Calculated properties

We ran HSE on a substitutional Pd impurity at the Si site in β-Si3N4 (charge -3, spin 1/2, about C1 symmetry, nucleus: N with 3 Si at 1.72 to 1.80 Å, 3.03 Å from the atom with the most spin) and found that its principal ¹⁴N hyperfine value (smallest in size) is 3.92 MHz, its principal ¹⁴N hyperfine value (middle in size) is 3.99 MHz, its principal ¹⁴N hyperfine value (largest in size) is 5.35 MHz and its core-polarization part of the isotropic ¹⁴N hyperfine coupling is -0.25 MHz. When a substitutional Cd impurity at the Pt site in Al2Pt [Fm-3m, cubic] is calculated with optB86b-vdW on r²SCAN geometries (remark: not checked against measurements), the solution energy (against bulk Cd and bulk Pt) is 3.14 eV. We ran r²SCAN+rVV10 on the etch step CHF3(g) → CHF2 (on 3 Re) + F (on 1 Re) (CHF3 breaking its C-F bond) on bare Re(0001) (1.05 nm² cell) (remark: not checked against measurements) and found that its adsorption energy before reaction (negative if bound) is -0.27 eV, its reaction energy (from the separated reactants to the product) is -0.72 eV and its energy of the same dissociation (from the separated reactants to its lowest product found, which may be bonded otherwise than in the equation) is -0.80 eV. When NiAl (CsCl prototype), Σ3 (111)[1-10] symmetric tilt grain boundary, Mo on Ni site (solute on the Ni site 2.6 Å away from the interface plane, boundary area of 0.57 nm² per solute atom) is calculated with r²SCAN (remark: not checked against measurements), the segregation energy from a substitutional site in bulk NiAl (negative if bound) is -0.27 eV. When the In PKA in ordered In0.5Ga0.5As (CuAu-ordered zinc blende, PKA bonded to 4 As, 144-atom supercell, 0 K, recoil ≈3° off [100], 56° from the nearest bond direction, impact parameter 1.9 Å to the As atom 4.5 Å ahead, single trajectory at E_PKA = 18.8 eV) is calculated with RPBE on r²SCAN geometries (remark: not checked against measurements), the potential energy over the perfect crystal's (at the trajectory's highest frame) is 13.23 eV. We ran r²SCAN on a substitutional F impurity at the O site in α-Al2O3 (charge -1, C1 symmetry, atom: the defect's F, with 2 Al as neighbours) and found that its bond angle Al-F-Al is 115 degrees. We ran r²SCAN on substitutional nitrogen (N_O) near the interface in an amorphous HfO2-on-InGaZn4O7 stack, both layers amorphous (interface 2, depth 1.9 Å into a-InGaZn4O7, CN(Ga) = 1, CN(In) = 1, CN(Zn) = 2) (remark: one site in one model; a metastable level in HSE06; the glass itself may hold the carrier; a nearby site is lower; a lower state of another sort isn't counted; includes a wider rearrangement of the stack; not converged with the cell's size; the same calculation in HSE06 missed its lab check) and found that its transition level above valence band of amorphous InGaZn4O7 (+5/+4) is 1.14 eV and its transition level above valence band of amorphous InGaZn4O7 (+4/+3) is 0.93 eV. When the gas-phase dissociation InMe2(iPr-amd) → InMe(iPr-amd) + CH3 (iPr-amd: N,N'-diisopropylacetamidinato) is calculated with ωB97M-V//ωB97X-D3(BJ) (remark: not checked against measurements), the bond dissociation energy at 0 K is 2.85 eV. We ran PBEsol ΔSCF on r²SCAN+rVV10 geometries on an N atom (bonded to 2 C and Ti; N-C 1.45 to 1.46 Å, N-Ti 1.91 Å) of intact adsorbed Ti(NMe2)4 on clean Cu(111) (θ = 0.67 nm⁻²) (remark: not checked against measurements) and found that its core-level N 1s binding-energy shift (relative to N bonded to 2 C and Ti in gaseous Ti(NMe2)4, after adding the adsorbate-free surface's work function) is 0.22 eV. When the reactant complex of the gas-phase ligand exchange Ni(acac)2 + Si2H6 → NiH(acac) + CH3C(O)CHC(CH3)OSiH2SiH3 (triplet; acac: acetylacetonate) is calculated with ωB97X-D3(BJ), the Si-O distance (bond that the reaction forms) is 3.02 Å and the Si-O Mayer bond order (bond that the reaction forms) is 0.00. We ran HSE on a substitutional S impurity at the O site in ordered Hf0.5Zr0.5O2 [Pc, monoclinic] (O site, 2 Hf + 2 Zr neighbours at a mean 2.19 Å, net moment 1 μB at charge +5 and 0 μB at charge +4, metastable form at charge +5) (remark: it has rearranged away from the named sites; one charge is never the lowest (negative U); an unsure charge correction; a lower structure may be missing; such values missed their lab check) and found that its emission width at 0 K (electron capture at charge +5) is 0.54 eV. When an O atom (bonded to 3 Ga at 1.83 to 2.00 Å) in amorphous In-Ga oxide (In:Ga = 1:5) (defect-free, quenched sample 6) is calculated with r²SCAN with semicore states (remark: such values missed their lab check; a learned potential made the glass), the quadrupole coupling C_Q of ¹⁷O is 5.98 MHz.